{"formula": "AuSn3Te4", "sg": "R3m", "case": "neutral C interstitial, 32-atom cell", "xc": "r2SCAN", "electronic DOS in a window of about ±0.4 eV centered on the Fermi energy [states/eV per atom]": 0.385}
{"formula": "LaCuO3", "sg": "R-3c, No. 167", "case": "substitutional Mg on the La site (Mg_La), 12.5% Mg doping", "xc": "r2SCAN", "remark": "doubtful", "electronic DOS in a window of about ±0.4 eV centered on the Fermi energy [states/eV per atom]": 0.239}
{"formula": "Ta2TiC2Si", "sg": "I4mm, No. 107", "case": "neutral missing Si atom (v_Si), 30-atom supercell", "xc": "PBEsol", "electronic DOS in a window of about ±0.4 eV centered on the Fermi energy [states/eV per atom]": 0.401}
{"formula": "Sr6IrRh", "sg": "Amm2", "case": "neutral Sr vacancy (site 2 of 4), 24-atom cell", "xc": "r2SCAN+D3(BJ)-ATM+SOC", "electronic DOS in a window of about ±0.4 eV centered on the Fermi energy [states/eV per atom]": 0.589}
{"formula": "Ta6TiC7", "sg": "R-3m", "case": "N substituting for C (site 1 of 4), 14.3% N", "xc": "r2SCAN-L", "electronic DOS in a window of about ±0.4 eV centered on the Fermi energy [states/eV per atom]": 0.333}
{"formula": "Co2Ga2Sn", "sg": "P-3m1, No. 164", "case": "neutral missing Co atom (v_Co), 30-atom supercell", "xc": "HISS", "electronic DOS in a window of about ±0.4 eV centered on the Fermi energy [states/eV per atom]": 0.388}
{"formula": "LaRh2Zn5", "sg": "Immm, No. 71", "case": "substitutional Ag on the Zn site (Ag_Zn) (9-fold site), substituted fraction x = 1/20", "xc": "PBEsol", "electronic DOS in a window of about ±0.4 eV centered on the Fermi energy [states/eV per atom]": 0.459}
{"formula": "Hf3N", "sg": "P6322", "case": "neutral Ne interstitial, 24-atom cell", "xc": "LDA+SOC", "remark": "doubtful: the average over energy may be far from the value at the Fermi level itself, and can even change the other way", "electronic DOS in a window of about ±0.4 eV centered on the Fermi energy [states/eV per atom]": 0.529}
{"formula": "Ag2ZnSi2", "sg": "C2/m", "xc": "HSE12", "electronic DOS in a window of about ±0.4 eV centered on the Fermi energy [states/eV per atom]": 0.248}
{"formula": "Mg2ZnGa9", "sg": "P4/mmm, No. 123", "case": "substitutional Al on the Ga site (Al_Ga) (site 3 of 4), substituted fraction x = 1/18", "xc": "r2SCAN", "electronic DOS in a window of about ±0.4 eV centered on the Fermi energy [states/eV per atom]": 0.318}
{"formula": "Zr4RhGe", "sg": "I422, No. 97", "case": "substitutional Hf on the Zr site (Hf_Zr), substituted fraction x = 1/16", "xc": "HSE06", "electronic DOS in a window of about ±0.4 eV centered on the Fermi energy [states/eV per atom]": 0.737}
{"formula": "TaW2SnS8", "sg": "Imm2", "case": "neutral F interstitial, 24-atom cell", "xc": "HSE06", "remark": "doubtful: the cells may differ in a second way, such as a distortion that only some of them made, so their differences needn't come from the stated change", "electronic DOS in a window of about ±0.4 eV centered on the Fermi energy [states/eV per atom]": 0.054}